Computed values

YAg₂Si₂ [I4/mmm, tetragonal] was studied in PET-OMat-S (machine-learned potential), where its formation enthalpy equals -0.41 eV per atom.
Within PET-OMat-S (machine-learned potential), Sc3Ru2Ni [Cmmm] is found to have a formation enthalpy of -0.55 eV per atom.